First-principles data

compound & symmetry & theory & largest atomic magnetic moment [Bohr magnetons] & saturation magnetic polarisation Js [T] & magnitude of the spin polarisation P at the Fermi energy [%] & E(lowest non-FM order) − E(FM) [meV per magnetic atom] \\
\hline
MnFe2Co3 & P4/mmm & r²SCAN & 3.34 & 2.36 & 78 & 183 \\